Simulation summary

r²SCAN+rVV10 gives SiMe3F adsorbed on Si(100)-(2×1), with one Cl on each dimer atom (molecular adsorption, coverage 0.85 nm⁻²) a smallest interatomic distance between non-bonded adsorbate F and surface Cl atoms of 3.20 Å.